First-principles data

Crystal & Space group & System & Theory & Remark & Result \\
\hline
bulk HfF4 crystal & C2/c & etch reaction HfF4(s) + 3 H2O(g) → HfF(OH)3(g) + 3 HF(g) & HSE06-D3(BJ)//r²SCAN+rVV10 & only r2SCAN+rVV10 has a lab check's verdict & overall reaction energy per atom removed 3.89 eV \\
RuAl & No. 221 & In randomly substituted for Ru, Ru-site fraction 24%, overall site fraction 11.8/100 & GGA-PBEsol & - & smallest nearest-neighbour separation between indium atoms 2.85 Å; minimum In–Ru nearest-neighbor distance 2.76 Å; minimum In–Al nearest-neighbor distance 2.62 Å; smallest nearest-neighbour separation between ruthenium atoms 2.92 Å; minimum Ru–Al nearest-neighbor distance 2.40 Å; smallest nearest-neighbour separation between aluminum atoms 2.57 Å \\
amorphous Ga-Zn mixed oxide with a molar Ga-to-Zn ratio of 1:5 & - & Zn atom (bonded to 4 O; 3.90 Å from the defect) at interstitial H (charge -1; as H on metal; nearest metals Zn at 1.7 Å, Zn at 1.8 Å, Zn at 2.8 Å, Zn at 3.3 Å and Zn at 3.4 Å) & r²SCAN & not checked against measurements; a learned potential made the glass; usually not the lowest form at this charge; without the cell's charged background, about 0.2 eV higher per unit of positive charge; with the core hole its sign may differ & Zn 1s binding energy shift in the initial-state approximation, relative to the Zn mean in the pristine film -0.18 eV; Zn 1s binding energy shift without final-state effects, relative to the same atom in the absence of the defect -0.09 eV \\
hexafluorobutadiene adsorbed on chlorinated rutile TiO2(110), with 2.6 terminal Cl and 2.6 bridging Cl per nm² & - & molecular adsorbate, areal density 0.87 nm⁻² & HSE06-D3//r²SCAN+rVV10 & not checked against measurements; depends on the slab's thickness & adsorption energy, negative when adsorption is favourable -0.88 eV \\
the aqueous equilibrium [GeCl(H2O)2]⁺ + Cl⁻ ⇌ [GeCl2(H2O)] + H2O & - & - & ωB97M-V/SMD//B3LYP-D4 with 12 explicit outer waters & this method missed its lab check; the method's mean absolute error on like measurements is 2.5 log units & common logarithm of the equilibrium binding constant at 25 °C -1.4; ΔG° of reaction at 25 °C 8.1 kJ mol⁻¹ \\
Ti2CN & No. 141 & vacancy-mediated migration of sodium, atomically ordered alloy, impurity substituting for titanium and paired with a vacant titanium site & optB86b-vdW on r²SCAN geometries & the same calculation in r2SCAN missed its lab check; diffusion in real samples may be far faster & activation energy for diffusion including the vacancy formation energy relative to bulk titanium 10.05 eV \\
(101) surface of α-cristobalite SiO2 with 4.9 Q³ silanols per nm² & - & reaction O-H* + Ti(OMe)4 → O-Ti(OMe)3* + MeOH (first ligand exchange), cell area 1.63 nm² & r²SCAN+rVV10 & charges from the smooth valence density & q_Bader(reacting H) at the TS 0.64 e; q_Bader(reacting Ti) at the TS 2.27 e \\
TiB2 & No. 191 & iron at an interstitial site & r²SCAN & not checked against measurements; may not be converged with the cell's size & solution energy of Fe relative to bulk Fe 8.11 eV \\